According to PBE, InCuCoSb (Pmn21, #31) has an enthalpy of formation of 0.02 eV/atom.
According to PBE, Sn2Cd2Ni3(110) (C2/m, #12) (8.0 Å film) has an average nearest-neighbour interatomic distance of 2.528 Å, a film thickness (nucleus to nucleus) of 6.874 Å and a minimum atomic pair distance r_min of 2.381 Å.
At the revPBE+D3 level, substitutional Cl on the O site (Cl_O) (4-fold site) in Cu7AgO4 (P2/m, #10) (1 in 8) shows a calculated widest DOS gap near the Fermi level EF of 0.408 eV and a calculated HOMO-LUMO gap of 0.000 eV.
At the optB88-vdW level, substitutional Cu on the Mg site (Cu_Mg) in ordered Mg0.5Zn0.5O (P-4m2, #115) (1 in 8) shows a total spin moment per cell of 1 μB and a largest local spin magnetic moment μ_spin of 0.554 μB.
At the PET-OMat-S+D3(BJ) (machine-learned potential) level, ordered In0.8Al0.2As(100) (I-4m2, #119) (8.5 Å film) shows a surface formation energy of 0.70 J/m².
At the r²SCAN level, the (010) surface of SnGeTe2 (Cm) (12.9 Å film) shows a surface formation energy of 0.25 J/m².
According to PBEsol, a (110)-oriented film of W (about 9 Å thick, with Ta for the outermost W) has an average DOS within approximately ±0.2 eV of the Fermi level of 0.606 states/eV per atom.
According to PBE, NaTl-type ZnLi(111) (Fd-3m, #227) (3.6 Å film) has an average nearest-neighbour interatomic distance of 2.571 Å, a film thickness (nucleus to nucleus) of 2.624 Å and a minimum atomic pair distance r_min of 2.518 Å.
According to r²SCAN, substitutional Pb on the Tl site (Pb_Tl) (site 2 of 2) in SnTiTl4F12 (P-3m1, #164) (1 in 8) has a total spin moment per cell of 1 μB and a largest local spin magnetic moment μ_spin of 0.143 μB.
According to PBEsol, Ni2MgO3(10-10) (P-3m1, #164) (7.7 Å film) (remark: doubtful) has a largest local spin magnetic moment μ_spin of 0.983 μB.
According to PBE, the (100) surface of Si2CGe (Pmn21) (8.1 Å film) has an ionization potential (IP) of 4.97 eV.
At the LDA level, the (11-20) surface of β-MoB2 (R-3m) (4.5 Å film) (remark: doubtful: it includes the strain energy of another functional's geometry) shows a surface formation energy of 3.54 J/m².
At the r²SCAN level, substitutional Ag on the Ir site (Ag_Ir) in IrTi3Si4 (Pm, #6) (1 in 4) shows an average DOS within approximately ±0.4 eV of the Fermi level of 0.515 states/eV per atom.
According to LDA, TiSi2-type TiGe2(001) (11.0 Å film) (remark: doubtful: it includes the strain energy of another functional's geometry) has a surface formation energy of 1.92 J/m².
According to HSE06@PBE, ordered Ge0.5Si0.5O2(010) (Cc, #9) (8.9 Å film) has a calculated direct band gap of 5.964 eV.
At the LDA level, substitutional Ga on the Si site (Ga_Si) (next to 3 Ge, 2 Si and 5 W) in ordered WGe0.5Si1.5 (Fdd2, #43) (1 in 12) shows an average DOS within approximately ±0.4 eV of the Fermi level of 0.193 states/eV per atom.